Calculated properties

According to r2SCAN on r2SCAN+rVV10 geometries, a surface Pd atom (bonded to 9 Pd, and to F of the adsorbate; level with the adsorbate-free surface's top heavy atom; one of 3 alike) beside reacted NF3 (split into F2N (on Pd) and F (on Pd)) on Pd(111) (clean surface) (0.95 nm⁻² coverage) (remark: other products may be lower) has a ground-state QTAIM charge of Pd of 0.16 e, a final-state partial charge on Pd from Bader analysis, including the charge of the core hole of 0.30 e and a max–min spread in initial-state Pd 3d5/2 chemical shifts among like atoms of 0.10 eV.
At the r²SCAN level, vacancy-assisted palladium migration in cubic AlOs (Pm-3m) (substituting for Al, as a complex with a vacant Al site) (remark: in the lowest pair an atom of Os has filled the Al vacancy and left its own site empty) shows a Q_Bader(Pd), lowest-energy state of -0.28 e, a magnetic moment of Pd in the lowest-energy state of 0 μ_B, a relaxation volume Ω_rel of the lowest-energy state of 0.0 Å^3, a minimum Pd-Os distance in the ground state of 2.59 angstrom and a minimum Pd-Al distance in the ground state of 2.82 angstrom.
At the r²SCAN level, Pd_N in cubic HfN (Fm-3m) shows a net Bader charge of palladium of -1.74 e, an atomic magnetic moment of palladium of 0 μ_B, a relaxation volume ΔV_rel of 15.5 Å^3 and a nearest Pd–Hf separation of 2.47 angstrom.
At the r²SCAN level, Pd_i diffusion in cubic Ni3Si (Pm-3m) shows a Q_Bader(Pd), lowest-energy state of -0.41 e, a magnetic moment of Pd in the lowest-energy state of 0.01 μ_B, a relaxation volume Ω_rel of the lowest-energy state of 23.6 Å^3, a minimum Pd-Ni distance in the ground state of 2.54 angstrom and a minimum Pd-Si distance in the ground state of 2.55 angstrom.
According to r²SCAN, Pd_Si in cubic CoSi2 (Fm-3m) has a net Bader charge of palladium of -0.34 e, an atomic magnetic moment of palladium of 0 μ_B, a relaxation volume ΔV_rel of 5.1 Å^3, a nearest Pd–Co separation of 2.36 angstrom and a nearest Pd–Si separation of 2.70 angstrom.
According to r²SCAN, vacancy-assisted palladium migration in orthorhombic MoN (Pnma) (Mo-site substitution plus Mo vacancy, b < c < a cell convention) (remark: a structure wasn't relaxed in its final electronic state) has a Bader atomic charge of palladium in the transition-state configuration of 0.41 e, a Pd magnetic moment at the saddle point of 0.02 μ_B, a relaxation volume at the saddle point of 1.7 Å^3, a nearest palladium-nitrogen distance at the transition state of 2.14 angstrom and a nearest palladium-molybdenum distance at the transition state of 2.59 angstrom.
At the r²SCAN level, vacancy-assisted palladium migration in hexagonal CW (P-6m2) (substituting for W, as a complex with a vacant W site) shows a Bader atomic charge of palladium in the transition-state configuration of 0.22 e, a Pd magnetic moment at the saddle point of 0 μ_B, a relaxation volume at the saddle point of 1.2 Å^3, a nearest palladium-carbon distance at the transition state of 2.25 angstrom and a nearest palladium-tungsten distance at the transition state of 2.81 angstrom.
According to r²SCAN, Pd_Nb in cubic CNb (Fm-3m) has a net Bader charge of palladium of 0.44 e, an atomic magnetic moment of palladium of 0 μ_B, a relaxation volume ΔV_rel of 0.2 Å^3 and a nearest Pd–C separation of 2.29 angstrom.
At the r²SCAN level, Pd migration by the vacancy mechanism in ZrC (Fm-3m) (on C's site, paired with a vacancy of C) shows a Bader atomic charge of palladium in the transition-state configuration of -1.05 e, a Pd magnetic moment at the saddle point of 0 μ_B, a relaxation volume at the saddle point of 21.4 Å^3, a nearest palladium-carbon distance at the transition state of 2.18 angstrom and a nearest palladium-zirconium distance at the transition state of 2.52 angstrom.
According to r²SCAN, vacancy-assisted palladium migration in tetragonal N2TaTi (I41/amd) (ordered alloy, substitutional on the N site, paired with a N vacancy) has a Bader atomic charge of palladium in the transition-state configuration of -1.15 e, a Pd magnetic moment at the saddle point of 0 μ_B, a relaxation volume at the saddle point of 18.2 Å^3, a nearest palladium-titanium distance at the transition state of 2.32 angstrom, a nearest palladium-nitrogen distance at the transition state of 2.32 angstrom and a nearest palladium-tantalum distance at the transition state of 2.43 angstrom.
According to r²SCAN, vacancy-assisted palladium migration in cubic AlIr (Pm-3m) (substituting for Al, as a complex with a vacant Al site) has a Q_Bader(Pd), lowest-energy state of -0.23 e, a magnetic moment of Pd in the lowest-energy state of 0 μ_B, a relaxation volume Ω_rel of the lowest-energy state of -4.0 Å^3, a minimum Pd-Ir distance in the ground state of 2.67 angstrom and a minimum Pd-Al distance in the ground state of 2.91 angstrom.
According to r²SCAN, Pd_i diffusion in hexagonal NNb (P-6m2) has a Q_Bader(Pd), lowest-energy state of -0.48 e, a magnetic moment of Pd in the lowest-energy state of 0 μ_B, a relaxation volume Ω_rel of the lowest-energy state of 23.2 Å^3, a minimum Pd-N distance in the ground state of 1.96 angstrom and a minimum Pd-Nb distance in the ground state of 2.35 angstrom.